DFT results

r2SCAN meta-GGA run on hexagonal GaNbTi (space group P6₃/mmc, No. 194) finished: nearest neighbours (Ti–Ga) = 2.64 Å, nearest neighbours (Nb–Nb) = 2.70 Å
HSE06 hybrid DFT run on trigonal MnTlKF₆ (space group P3̄1c, No. 163) finished: theoretical least direct gap = 2.73 eV, theoretical band gap with spin-orbit coupling = 2.72 eV
r2SCAN meta-GGA run on orthorhombic potassium zirconate (K₂ZrO₃) (space group Pnma, No. 62) finished: electrons per atom (filled shells, K 3p) = 6.0, band centre from the valence band top (filled shells, K 3p) = -12.02 eV, electrons per atom (filled shells, Zr 4d) = 1.9, band centre from the valence band top (filled shells, Zr 4d) = -2.05 eV, electrons per atom (filled shells, O 2p) = 5.0, band centre from the valence band top (filled shells, O 2p) = -1.20 eV
r²SCAN+rVV10 shifted to the HSE06 gap run on tetragonal PdLa₅Se₈ (space group I4̄, No. 82) finished: theoretical onset above band gap = 0.20 eV, onset of direct absorption at 10 per μm = 1.70 eV, direct absorption at 589 nm = 3.4 per μm, efficiency of an ideal solar cell 0.5 μm thick by direct absorption = 24.4 %
r2SCAN meta-GGA run on hexagonal ordered Mg₂RhGe₀.₅Si₀.₅ (space group P6̄m2, No. 187) finished: states at the Fermi level per eV per atom of its element (Rh 4d) = 0.27, states at the Fermi level per eV per atom of its element (Ge 4s) = 0.036, states at the Fermi level per eV per atom of its element (Ge 4p) = 0.35, states at the Fermi level per eV per atom of its element (Si 3p) = 0.34
r2SCAN meta-GGA run on C15 ZrCo2 (space group Fd-3m) finished: wavelength (dip in reflectance) = 470 nm, reflectance (dip in reflectance) = 58 %
r²SCAN+rVV10 run on monoclinic PaCa₂Cs₃Se₆ (space group C2/m, No. 12) finished: volume = 33 Å³/atom
r²SCAN+rVV10 run on TlDyTe2 (space group R-3m) finished: mean Bader charge (Tl) = 0.50 e, mean Bader charge (Dy) = 1.77 e, mean Bader charge (Te) = -1.13 e